Simulation summary

| crystal | symmetry | method | remark | ratio of bulk modulus to shear modulus | longitudinal wave velocity [km s⁻¹] | speed of sound (transverse waves) [km s⁻¹] | average elastic wave velocity vm [km s⁻¹] | θD [K] | minimum lattice thermal conductivity [W/m-K] |
|---|---|---|---|---|---|---|---|---|---|
| tetragonal O4PbW | - | r2SCAN meta-GGA | - | 2.88 | 3.65 | 1.78 | 2.00 | 241 | 0.66 |
| B4BaCo4 | P42/n | r2SCAN meta-GGA | metallic, and in good metals electrons carry most of the heat | 1.90 | 6.64 | 3.69 | 4.11 | 550 | 1.6 |
| CrKS4Zr | Pm | r2SCAN meta-GGA | - | 1.74 | 4.68 | 2.67 | 2.97 | 304 | 0.66 |
| BiSn4Sr3 | I4/mcm | r2SCAN meta-GGA | metallic, and in good metals electrons carry most of the heat | 2.62 | 2.89 | 1.45 | 1.63 | 152 | 0.32 |